Computed values

monoclinic ZrO2, oxygen monovacancy neighboring an oxygen monovacancy, charge -1, spin 1/2, on the O site with 4 Zr at a mean 2.21 Å and the O site with 4 Zr at a mean 2.21 Å, about Ci symmetry, nucleus: Zr with 7 O at 2.05 to 2.28 Å, 4.07 Å from the atom with the most spin, mean of 2 alike / HSE06 (remark: hardly checked against measurements for such a metal; the orbital term is left out, and may be large; the isotropic part lacks core polarization) / axial ⁹¹Zr hyperfine coupling b (A∥ = a + 2b) 0.12 MHz
HfZrO4 [Pc], F on O's site next to a vacancy of O, polar orthorhombic phase, Hf and Zr in alternate (001) planes, charge 0, spin 1/2, on the O site with 2 Hf and 1 Zr at a mean 2.11 Å and the O site with 2 Hf and 2 Zr at a mean 2.19 Å, about C1 symmetry, nucleus: Zr with 6 O at 2.07 to 2.25 Å, with the most spin / r²SCAN on HSE06 geometries (remark: hardly checked against measurements for such a metal; the orbital term is left out, and may be large; the isotropic part lacks core polarization; in a test radical the isotropic part was over 25% off the all-electron value) / axial ⁹¹Zr hyperfine coupling b (A∥ = a + 2b) -8.54 MHz